Simulation summary

Calculations on tetragonal (P42/nmc) Hf0.5Zr0.5O2 doped with 12.5 at.% Si (cation basis) (stress-free, one quasi-random Hf14Zr14Si4O64 cell) with HSE06 on r²SCAN+rVV10 geometries (remark: the same calculation in r2SCAN+rVV10 missed its lab check; the tetragonal cell is distorted, and is tetragonal only on average) yield an energy relative to the antipolar Pbca phase of -139.5 meV per formula unit.